First-principles data

At the rVV10 level, C substituting for O in alpha-SnO (space group P4/nmm) (1 in 16) (remark: doubtful: the average over energy may be far from the value at the Fermi level itself, and can even change the other way) shows a density of states N(E) averaged over approximately EF ± 0.4 eV of 0.133 states/eV per atom.
According to WC, a neutral vacant Zn site in Sc4IrNi2Zn (space group R-3m) (32-atom cell) has a density of states N(E) averaged over approximately EF ± 0.4 eV of 0.675 states/eV per atom.
At the BEEF-vdW level, Ti substituting for Nb in LaNb2Fe9 (space group C2/m) (1 in 6) (remark: doubtful) shows a density of states N(E) averaged over approximately EF ± 0.4 eV of 1.095 states/eV per atom, a spin polarization around the Fermi energy of -18.22 %, a total spin magnetic moment of the cell of 43.05 μ_B and a largest local magnetic moment (spin contribution) of 2.207 μ_B.
According to LAK, WS3 (space group P6/mmm) has a density of states N(E) averaged over approximately EF ± 0.4 eV of 0.427 states/eV per atom.
According to PBEsol, Hf8Co4SnSb3 (space group Cm) has a density of states N(E) averaged over approximately EF ± 0.4 eV of 0.728 states/eV per atom and a mixing energy relative to Hf2CoSn and Hf2CoSb in the P21/m structure of 0.775 meV atom⁻¹.
According to r²SCAN+SOC, LaYAl2 (space group P4/mmm) has a density of states N(E) averaged over approximately EF ± 0.4 eV of 0.452 states/eV per atom.
According to r2SCAN, a neutral O interstitial defect in Nb3Cu (space group P4/nmm) (32-atom cell) has a density of states N(E) averaged over approximately EF ± 0.4 eV of 0.727 states/eV per atom.
According to rev-vdW-DF2, a neutral Ga vacancy in MoNi9Ga2 (space group P4/mmm) (48-atom cell) has a density of states N(E) averaged over approximately EF ± 0.4 eV of 0.874 states/eV per atom.
According to OFR2, AgSn2TeSe3 (space group R-3m) has a density of states N(E) averaged over approximately EF ± 0.4 eV of 0.425 states/eV per atom.
At the r2SCAN level, a C dopant on a N site in LaN2 (space group I4/mmm) (4.17% C) (remark: doubtful: the cells may differ in a second way, such as a distortion that only some of them made, so their differences needn't come from the stated change) shows a density of states N(E) averaged over approximately EF ± 0.4 eV of 0.514 states/eV per atom.
According to PBEsol, Ta3WO6 (space group R3) (remark: doubtful: the cells may differ in a second way, such as a distortion that only some of them made, so their differences needn't come from the stated change) has a density of states N(E) averaged over approximately EF ± 0.4 eV of 0.530 states/eV per atom.
At the PBEsol level, V substituting for Ta in ZrTi2TaN4 (space group P2/m) (1 in 4) shows a density of states N(E) averaged over approximately EF ± 0.4 eV of 0.422 states/eV per atom and a largest local magnetic moment (spin contribution) of 0.000 μ_B.
According to PBEsol, V2NbGa2 (space group P4/mbm) has a density of states N(E) averaged over approximately EF ± 0.4 eV of 0.603 states/eV per atom.
According to HSE06, a Bi dopant on a Si site (site 6 of 7) in Si7C3Ge4 (space group P1) (1 in 14) has a density of states N(E) averaged over approximately EF ± 0.4 eV of 0.081 states/eV per atom.
According to r2SCAN, InGa4AlN3As3 (space group P3) has a density of states N(E) averaged over approximately EF ± 0.4 eV of 0.116 states/eV per atom and a mixing energy relative to Ga5AlN3As3 and In5AlN3As3 in the P31m structure of -81.11 meV atom⁻¹.
At the HSE06 level, a neutral vacant Nb site (site 3 of 3) in Hf3TaNb3C7 (space group Cm) (42-atom cell) shows a density of states N(E) averaged over approximately EF ± 0.4 eV of 0.231 states/eV per atom.
At the OFR2 level, an O dopant on a N site (site 2 of 4) in Hf2Ti3CN4 (space group I4mm) (1 in 20) shows a density of states N(E) averaged over approximately EF ± 0.4 eV of 0.375 states/eV per atom.
According to PBEsol, Sc6As2Se3S (space group C2) has a density of states N(E) averaged over approximately EF ± 0.4 eV of 0.446 states/eV per atom, a Voigt–Reuss–Hill shear modulus of 54.50 GPa, an E_Hill of 136.7 GPa, a highest Γ-point phonon frequency of the simulation cell of 311.9 cm^-1, a mixing energy relative to Sc3AsSe2 and Sc3AsS2 in the Immm structure of 0.332 meV atom⁻¹ and a VRH Poisson's ratio of 0.254.
At the r²SCAN+rVV10 level, Ag substituting for Cu in NbMo4Pt2Cu (space group P-4m2) (1 in 4) shows a density of states N(E) averaged over approximately EF ± 0.4 eV of 0.730 states/eV per atom.
According to vdW-DF3-opt2, a Bi dopant on a Sn site in La6Sn2NO (space group Fm-3m) (1 in 8) has a density of states N(E) averaged over approximately EF ± 0.4 eV of 0.807 states/eV per atom.
According to PBEsol, Ag3Cu2 (space group R-3m) has a density of states N(E) averaged over approximately EF ± 0.4 eV of 0.286 states/eV per atom.
According to LDA, a neutral vacant Sc site in cubic ScN (32-atom cell) (remark: doubtful: a missing or small moment may come from starting with too little spin, or none) has a density of states N(E) averaged over approximately EF ± 0.4 eV of 0.267 states/eV per atom.
At the r2SCAN level, Sc3AsS2 (space group C2/m) shows a density of states N(E) averaged over approximately EF ± 0.4 eV of 0.448 states/eV per atom.
At the r2SCAN level, a Si dopant on a Ga site in La3Ga (space group P6_3/mmc) (1 in 6) shows a density of states N(E) averaged over approximately EF ± 0.4 eV of 0.972 states/eV per atom.
At the r2SCAN level, a neutral vacant Sb site (next to 2 Fe and 8 Zr) in Zr10FeSb5 (space group C2) (32-atom cell) shows a density of states N(E) averaged over approximately EF ± 0.4 eV of 0.864 states/eV per atom, a spin polarization around the Fermi energy of 1.97 % and a largest local magnetic moment (spin contribution) of 2.709 μ_B.
At the HSE03 level, a Hf dopant on an Y site (next to 6 S) in Y6Se2S3 (space group C2/m) (1 in 18) shows a density of states N(E) averaged over approximately EF ± 0.4 eV of 0.548 states/eV per atom.
According to rVV10, a neutral Nb-on-Ir antisite defect in NbIrNi4 (space group F-43m) (24-atom cell) has a density of states N(E) averaged over approximately EF ± 0.4 eV of 1.063 states/eV per atom.
At the r2SCAN level, Nb2TaVGe4Sb4 (space group I4mm) shows a density of states N(E) averaged over approximately EF ± 0.4 eV of 0.268 states/eV per atom and a mixing energy relative to NbVGe2Sb2 and NbTaGe2Sb2 in the P4mm structure of 5.146 meV atom⁻¹.
At the PBEsol level, a neutral Hf vacancy (next to 4 C and 2 N) in Hf5CN4 (space group I4/mmm) (50-atom cell) shows a density of states N(E) averaged over approximately EF ± 0.4 eV of 0.245 states/eV per atom.
At the OFR2 level, a neutral H interstitial defect in RuIrO4 (space group I4_1md) (24-atom cell) shows a density of states N(E) averaged over approximately EF ± 0.4 eV of 0.456 states/eV per atom.
According to r2SCAN, Ga substituting for In (site 1 of 2) in Pd12In3Sn (space group P4/mmm) (1 in 6) has a density of states N(E) averaged over approximately EF ± 0.4 eV of 0.668 states/eV per atom.
According to HSE12s, SrAg8Ga4 (space group C2/m) has a density of states N(E) averaged over approximately EF ± 0.4 eV of 0.263 states/eV per atom.